Simulation summary

BiGe2SbSe5 [#8] (+0.5% uniaxial strain along [100]) was studied in SevenNet-0 (machine-learned potential) (remark: without LO-TO splitting), where its top optical phonon equals 176 cm⁻¹.
AlAs2GaInSb [#8] was studied in HSE06 (remark: doubtful: the gap is so narrow that the bands may be inverted), where its mean electron mass equals 0.05 electron masses.
Within HISS, MoSe4Ta2Te2 [#156] is found to have a calculated band gap of 0.0 eV.
Within optB88-vdW, CSi5 [#8] is found to have a calculated band gap of 0.0 eV.
trinickel silicide [#139] was studied in r2SCAN, where its resistivity times mean free path, ρλ (in the basal plane) equals 12.52 10⁻¹⁶ Ω m², its resistivity times mean free path, ρλ (along c) equals 5.212 10⁻¹⁶ Ω m² and its energy relative to the Pm-3m structure equals 46.56 meV/atom.
Mn2Sn [I4/mmm] was studied in PET-OMat-S (machine-learned potential), where its energy of formation equals 0.2 eV per atom.
Cu2CdSiTe3S [Cm] was studied in MACE-MPA-0+D3(BJ) (machine-learned potential), where its shear modulus (Hill average) equals 17.61 GPa, its Young's modulus (Hill average) equals 47.81 GPa, its highest zone-centre vibration of the computed cell equals 404.3 cm⁻¹, its energy of mixing from Cu2CdSiS4 and Cu2CdSiTe4 in the I-42m structure equals 22.82 meV/atom, its Poisson's ratio (Hill average) equals 0.357 and its longitudinal speed of sound in a polycrystal equals 3.765 km/s.
K3NbO9Ta2 [#164] was studied in PBEsol (remark: without LO-TO splitting), where its top optical phonon equals 892 cm⁻¹.